First-principles data

According to HSE06-D3(BJ)//r²SCAN+rVV10, the etch step (*Ge)2GeF2 + HF(g) + H2O(g) → (*Ge)GeF3 + *GeH + H2O(g) (HF breaking the Ge-Ge back bond, with H2O as the proton's relay; once the site has reacted with 1 HF) on Si0.5Ge0.5(100) (2×1) reconstruction with one H on each atom of the dimers (1.22 nm² surface cell) (remark: r2SCAN+rVV10 missed its lab check on barriers; one random arrangement of the alloy) has an energy barrier from the adsorbed state of 1.85 eV, a relative energy of the transition state, with the separated reactants as zero of 0.96 eV and a reverse barrier from the adsorbed products of 1.21 eV.

At the r²SCAN+rVV10 level, the etch step *Hf + *OH + HF(g) → *Hf-F + H2O(g) (HF turning OH into H2O) on OH-covered m-HfO2(001) with 7.6 nm⁻² bridge-bonded OH (1.06 nm² surface cell) (remark: not checked against measurements; the barrier may be largely the molecule's release from another site) shows an energy barrier from the adsorbed state of 0.29 eV, a relative energy of the transition state, with the separated reactants as zero of -0.50 eV and a reverse barrier from the adsorbed products of 0.40 eV.

According to ωB97M-V//r²SCAN+rVV10 with a CCSD(T) cluster correction, the reaction OH* + aniline → NHPh* + H2O (surface group's replacement) on silanol-terminated SiO2(101) in the α-cristobalite structure, αOH = 4.9 OH/nm² (single silanols only) (1.63 nm² surface cell) (remark: not checked against measurements) has an energy barrier measured from the adsorbed state of 1.83 eV, a ΔE‡ measured from the infinitely separated reactants of 1.01 eV, a reverse barrier from the adsorbed products of 1.08 eV and an overall reaction barrier, maximum energy rise from any state to a subsequent state, including product desorption of 1.90 eV.

According to rev-vdW-DF2//r²SCAN+rVV10, the reaction GeH4(g) → GeH3* + H* (dissociative adsorption) at the two atoms of one dimer (bare Si and bare Si) on otherwise chlorine-terminated Si(001) 2x1 surface (2.36 nm² surface cell) (remark: r2SCAN+rVV10 missed its lab check on barriers) has an energy barrier measured from the adsorbed state of 0.30 eV, a ΔE‡ measured from the infinitely separated reactants of -0.28 eV and a reverse reaction barrier of 2.04 eV.

According to r²SCAN+rVV10, the reaction CH3* + H* → CH4(g) (recombinative desorption) at two neighbouring top atoms (Ge-CH3 and Ge-H) on H-terminated Ge(111) except at the reaction site (1.25 nm² surface cell) (remark: this method missed its lab check on barriers) has a ΔE‡ of 2.63 eV and a reverse barrier from the adsorbed products of 1.49 eV.

According to r²SCAN+rVV10, the reaction Mo(NtBu)2(NMe2)* + H2 → MoH(NtBu)2* + HNMe2 on AlN(0001), with NH2 on three in four of the top Al atoms and NH3 on the rest, carrying the product of N-H* + Mo(NtBu)2(NMe2)2 → N-Mo(NtBu)2(NMe2)* + HNMe2 (1.00 nm² supercell) (remark: not checked against measurements; the adsorbed and transition states count from slightly different forms of the surface; the polar slab has an unscreened field; the precursor's own reaction is doubtful; the reference surface relaxed to a lower form) has a reaction barrier from the adsorbed state of 1.70 eV.

At the ωB97M-V//r²SCAN+rVV10 level, the reaction O-H* + O-TiCl3* → (O)2TiCl2* + HCl (later ligand exchange; following O-H* + TiCl4 → O-TiCl3* + HCl; the grafted Ti is bonded to one O and one OH of the surface) on hydroxylated (001) surface of anatase TiO2, bearing 4.7 terminal OH groups per square nanometre (1.28 nm² surface cell) (remark: r2SCAN+rVV10 missed its lab check on barriers) shows a ΔE‡ of 0.69 eV, a reverse barrier from the adsorbed products of 0.55 eV and an overall reaction barrier, maximum energy rise from any state to a subsequent state, including product desorption of 0.69 eV.

At the optB88-vdW//r²SCAN+rVV10 level, the reaction N-H* + RuO4 → N-RuO3(OH)* on Si3N4 (amorphous, 4.3 F and 4.3 NH per nm² of surface) (1.16 nm² supercell) (remark: r2SCAN+rVV10 missed its lab check on barriers; a lower path may exist; its edge-sharing tetrahedra may be unusually reactive; one patch of a glass that a learned potential made; the slab has a lower form) shows a reaction barrier from the adsorbed state of 1.85 eV and a transition-state level, with the zero of energy at the separated reactants of 1.23 eV.

According to r²SCAN+rVV10, the reaction SiMe3(NMe2) → SiMe3* + NMe2* (SiMe3(NMe2) = (dimethylamino)trimethylsilane) on clean TiN(100) surface (1.16 nm² supercell) (remark: this method missed its lab check on barriers) has a reaction barrier from the adsorbed state of 1.25 eV and a transition-state level, with the zero of energy at the separated reactants of 0.04 eV.

At the RPBE//r²SCAN+rVV10 level, the etch step *PtF4 + *F → PtF5(g) (the Pt is an adatom, and takes F from the terrace) on Pt(111) with its terrace covered by 8.4 F per nm² (1.07 nm² surface cell) (remark: not checked against measurements; a higher saddle may lie on the way; its electronic state is in doubt) shows a kinetic barrier of 0.33 eV and a reverse barrier from the adsorbed products of 0.41 eV.

According to rev-vdW-DF2//r²SCAN+rVV10, the reaction H2(g) + C2H5* → H* + C2H6(g) (exchange with a surface group; the molecule's H atom bonds to the surface group's C atom, and the rest of the molecule stays on the surface) at a surface Ga atom on H-passivated GaN(0001), except at the reaction site (three out of four top-layer atoms carry H, as does an Ga next to the site, 1.05 nm² simulation cell) (remark: not checked against measurements) has an energy barrier measured from the adsorbed state of 1.00 eV, a ΔE‡ measured from the infinitely separated reactants of 0.83 eV, a reverse barrier from the adsorbed products of 1.28 eV and an overall reaction barrier, maximum energy rise from any state to a subsequent state, including product desorption of 1.00 eV.

According to HSE06-D3(BJ)//r²SCAN+rVV10, the reaction O-H* + RuO4 → O-RuO3(OH)* on OH-terminated 4H-SiC(0001) (one OH per surface Si atom) (0.98 nm² supercell) (remark: r2SCAN+rVV10 missed its lab check on barriers; a higher saddle may lie on the way; an electron probably moves on adsorption; on the hexagonally stacked one of this polytype's two terraces; the path was followed in a higher electronic state) has a reaction barrier from the adsorbed state of 1.68 eV.

At the rev-vdW-DF2//r²SCAN+rVV10 level, the reaction O-H* + Mo(C6H6)2 → O-Mo(C6H6)(C6H6·H)* on model native oxide of Cu: Cu2O(100), bridging OH coverage 5.6 per nm² (1.43 nm² supercell) (remark: r2SCAN+rVV10 missed its lab check on barriers; a lower path may exist) shows a reaction barrier from the adsorbed state of 1.55 eV.

At the HSE06-D3(BJ)//r²SCAN+rVV10 level, the reaction SiH2Cl2(g) → SiH2Cl* + Cl* (dissociative adsorption; SiH2Cl goes to the Si atom and Cl to the Sb atom) at the two atoms of one dimer (bare Si and bare Sb) on otherwise hydrogen-terminated Si(001) 2x1 surface (2.36 nm² surface cell) (remark: r2SCAN+rVV10 missed its lab check on barriers; other bonds change too; the surface rearranged as it relaxed) shows a reaction barrier referenced to the starting point of the path of 1.14 eV, a ΔE‡ measured from the infinitely separated reactants of 0.63 eV, a reverse reaction barrier of 0.83 eV and an effective energy barrier (largest climb from any state to any later state on the path) of 1.14 eV.

According to rev-vdW-DF2//r²SCAN+rVV10, the reaction Cl* + H* → HCl(g) (recombinative desorption) at the two atoms of one dimer (Si-Cl and Si-H) on Si(001)-2×1 with H background coverage around the reaction site and one As surface atom at the nearest like site not bonded to that site (As without H, 2.36 nm² supercell) (remark: r2SCAN+rVV10 missed its lab check on barriers; the saddle may be that of another motion) has a ΔE‡ of 2.56 eV, a reverse barrier from the adsorbed products of 0.07 eV and an overall reaction barrier, maximum energy rise from any state to a subsequent state, including product desorption of 2.80 eV.

According to HSE06-D3(BJ)//r²SCAN+rVV10, the reaction Al(CH3)3(g) → Al(CH3)2* + CH3* (dissociative adsorption; Al(CH3)2 goes to the Ga atom and CH3 to the As atom) at two top atoms that surface each other across a trough (bare Ga and bare As) on bare GaAs(110) (1.35 nm² surface cell) (remark: r2SCAN+rVV10 missed its lab check on barriers) has an energy barrier measured from the adsorbed state of 2.41 eV, a ΔE‡ measured from the infinitely separated reactants of 0.99 eV and a reverse reaction barrier of 1.19 eV.